{"formula": "Mg2RhH5", "sg": "P4/nmm", "xc": "r2SCAN+rVV10", "ΔH_f [eV/atom]": -0.4}